First-principles data

When ScTaP2 in P4/mmm is calculated with r2SCAN meta-GGA, the DOS within ~0.2 eV of EF is 0.478 states/eV per atom, the mean Fermi speed is 7.099 10⁵ m/s, the isotropically averaged Drude plasma energy is 6.442 eV, the ωp (basal plane) is 6.263 eV, the Drude plasma frequency for light polarized along c is 6.786 eV and the direction-averaged ρλ is 9.132 10⁻¹⁶ Ω m².
When YScCu in P4/nmm is calculated with DFT-LDA, the DOS within ~0.2 eV of EF is 1.264 states/eV per atom.
We ran AM05 on Zr2AuCu in P4/mmm and found that its DOS within ~0.2 eV of EF is 1.159 states/eV per atom and its mean Fermi speed is 2.640 10⁵ m/s.
We ran vdW-DF3-opt2 on rock-salt hafnium mononitride in Fm-3m and found that its DOS within ~0.2 eV of EF is 0.306 states/eV per atom and its mean Fermi speed is 10.86 10⁵ m/s.
When MoRu3 in I4/mmm is calculated with r²SCAN+SOC, the DOS within ~0.2 eV of EF is 0.854 states/eV per atom and the mean Fermi speed is 5.129 10⁵ m/s.
We ran r²SCAN+D3(BJ)-ATM on BaPd2Sn in R-3m and found that its DOS within ~0.2 eV of EF is 0.579 states/eV per atom and its mean Fermi speed is 6.206 10⁵ m/s.
We ran HSE06 hybrid DFT on TaNiRhZn in I-4m2 and found that its DOS within ~0.2 eV of EF is 0.092 states/eV per atom.
We ran SCAN+rVV10 on TiGa2Al in I-4m2 and found that its DOS within ~0.2 eV of EF is 0.342 states/eV per atom and its mean Fermi speed is 5.874 10⁵ m/s.
When TiGe in Pnma is calculated with DFT (PBEsol), the DOS within ~0.2 eV of EF is 0.301 states/eV per atom.
We ran WC on Hf3BN2 in Immm (-2.25% biaxial strain in the (001) plane) and found that its DOS within ~0.2 eV of EF is 0.252 states/eV per atom.
When ZnSc2In in Pmmm is calculated with MS2, the DOS within ~0.2 eV of EF is 0.682 states/eV per atom and the mean Fermi speed is 3.137 10⁵ m/s.
We ran PBEsol+SOC on MnGaO3 in P63/mmc and found that its DOS within ~0.2 eV of EF is 0.253 states/eV per atom, its maximum local spin moment is 3.760 μB and its largest single-atom μ_orb (magnitude) is 0.016 μB.